[r2SCAN+rVV10] free-standing ZrO₂ slab (parent phase: polar orthorhombic Pca21, orientation: (100), cation layers: 6), polar axis c, 1×2 cell, bare, doped with 1 Ge for Zr per 51 Å² cell, dopants in the second cation layer (remark: not checked against measurements; includes the doped film's leaving its phase): mean CN_eff(Ge) = 4.0, average Ge bond length = 1.788 Å, avg. Ge partial charge (Bader) = 2.45 e, average change in bond vectors far from the dopants = 0.30 Å